{"compound": "monoclinic hafnium(IV) oxide", "system": "S–C defect pair (S_O–C_O), O site (4 × Hf, 2.14–2.25 Å) + O site (3 × Hf, 2.04–2.14 Å), q = -2", "method": "r²SCAN", "remark": "such values missed their lab check, which had only other elements; the frozen core may make Hf's shifts 10 to 20% too large", "Hf 4f initial-state CLS (binding-energy scale, perfect-crystal reference) of one atom at a distance of 1.4 Å from the defect centre [eV]": -1.23, "Hf 4f initial-state CLS (binding-energy scale, perfect-crystal reference) of one atom at a distance of 2.8 Å from the defect centre [eV]": -0.25, "Hf 4f initial-state CLS (binding-energy scale, perfect-crystal reference) of one atom at a distance of 3.0 Å from the defect centre [eV]": -1.05, "Hf 4f initial-state CLS (binding-energy scale, perfect-crystal reference) of one atom at a distance of 3.1 Å from the defect centre [eV]": -1.01, "Hf 4f initial-state CLS (binding-energy scale, perfect-crystal reference) of one atom at a distance of 3.2 Å from the defect centre [eV]": -0.40, "Hf 4f initial-state CLS (binding-energy scale, perfect-crystal reference) of one atom at a distance of 3.6 Å from the defect centre [eV]": -1.07}